Q: What does HSE06 give for the (100) surface of La5Ir2Zn5 (space group C2/m) (film thickness 5.7 Å)?
A: The calculated band gap E_g is 0.00 eV.

Q: What does r²SCAN give for the (11-20) surface of CaHgI2 (space group R-3m) (film thickness 6.6 Å)?
A: The calculated band gap E_g is 3.57 eV.

Task: estimate the HISS result for the (110) surface of MgNbCo2 (space group Fm-3m) (film thickness 4.2 Å).
Answer: calculated band gap E_g 0.00 eV

Task: estimate the PBEsol+DMFT result for ScNi2Ge3 (space group I4/mmm).
Answer: calculated band gap E_g 0.00 eV

Q: What does HSE06 give for the (100) surface of Sc2Se2Te (space group Immm) (film thickness 3.9 Å)?
A: The calculated band gap E_g is 2.02 eV.

Q: What does optB86b-vdW give for the (11-20) surface of InAl3As2Sb2 (space group R3m) (film thickness 10.6 Å)?
A: The calculated band gap E_g is 0.70 eV.

Task: estimate the HSE06 result for the (100) surface of CaRuNiGa2 (space group I-4m2) (film thickness 6.2 Å).
Answer: calculated band gap E_g 0.00 eV

Q: What does r²SCAN give for PtPd6Ag (space group P4/mmm)?
A: The calculated band gap E_g is 0.00 eV.

Task: estimate the HISS result for HMnCl3 (space group P-1) (remark: not the ground state).
Answer: calculated band gap E_g 5.51 eV

Q: What does HSE06 give for the (110) surface of Sc4PdGa3 (space group P4/mmm) (4.7 Å film)?
A: The calculated band gap E_g is 0.00 eV.

Task: estimate the HSE03+SOC result for a (10-10) film of Nb2Co3Sn (about 9 Å thick (on the ordered crystal's own axes), with Rh for the outermost Co).
Answer: calculated band gap E_g 0.00 eV

Task: estimate the HISS result for the (001) surface of NaAlSe2 (space group C2/m) (film thickness 11.3 Å).
Answer: calculated band gap E_g 4.05 eV

Q: What does GGA-PBEsol give for MnCoB2 (space group Pmc21)?
A: The calculated band gap E_g is 0.00 eV.

Q: What does mTASK give for the (010) surface of AuAlS2 (space group P2/c) (film thickness 14.1 Å)?
A: The calculated band gap E_g is 2.29 eV.

Task: estimate the MVS result for the (001) surface of ScZr8 (space group I4/mmm) (film thickness 8.8 Å).
Answer: calculated band gap E_g 0.00 eV

Task: estimate the r²SCAN result for the (110) surface of AlY (space group Pm-3m) (7.6 Å film).
Answer: calculated band gap E_g 0.00 eV

Task: estimate the r2SCAN+D3(BJ)-ATM result for the (10-10) surface of MoVC2 (space group P-3m1) (film thickness 5.0 Å).
Answer: calculated band gap E_g 0.00 eV

Task: estimate the HSE06 result for RbBa2TaO5 (space group Immm).
Answer: calculated band gap E_g 4.82 eV

Task: estimate the HISS result for TiPd (space group P4/mmm).
Answer: calculated band gap E_g 0.00 eV

Q: What does HISS+SOC give for cubic Rb3Bi?
A: The calculated band gap E_g is 0.24 eV.

Task: estimate the mBJ result for K2PdHg2Cl8 (space group C2/m).
Answer: calculated band gap E_g 2.20 eV

Task: estimate the HSEsol result for the (111) surface of Nb (space group Fd-3m) (film thickness 6.6 Å).
Answer: calculated band gap E_g 0.00 eV
Measurements on bulk Nb (phase not stated) find a band gap of 0 eV (a metal, no gap).

Q: What does HSE06 give for CdZn3Se3Te (space group R3m)?
A: The calculated band gap E_g is 1.76 eV.

Task: estimate the HISS result for the (10-10) surface of Ag7Cu2 (space group P-3m1) (film thickness 9.8 Å).
Answer: calculated band gap E_g 0.00 eV

Q: What does PBEsol+DMFT give for the (0001) surface of MoGe2 (space group P6222) (film thickness 6.7 Å)?
A: The calculated band gap E_g is 0.00 eV.
When bulk MoGe2 (phase not stated) is measured, the band gap is 0 eV (metallic, no gap).

Task: estimate the r²SCAN result for CaMgGe (space group Pnma).
Answer: calculated band gap E_g 0.20 eV

Q: What does vdW-DF-C09 give for the (110) surface of Ta3Ru2Al (space group P4/mmm) (film thickness 4.2 Å)?
A: The calculated band gap E_g is 0.00 eV.

Q: What does HSEsol give for the (100) surface of Ag4Cu (space group Cmcm) (7.9 Å film)?
A: The calculated band gap E_g is 0.00 eV.

Q: What does HSE06 give for Zr2BTe (space group P63/mmc)?
A: The calculated band gap E_g is 0.00 eV.

Task: estimate the HSE06+D3(BJ) result for Cu2TiTe3 (space group P21/m) (remark: doubtful).
Answer: calculated band gap E_g 0.36 eV

Task: estimate the PBEsol+DMFT result for the (100) surface of LaNi2BiSb (space group P4/nmm) (film thickness 4.5 Å).
Answer: calculated band gap E_g 0.00 eV

Q: What does HSE06@PBE give for the (100) surface of CdSeO4 (space group Pmn21) (film thickness 13.1 Å)?
A: The calculated band gap E_g is 3.98 eV.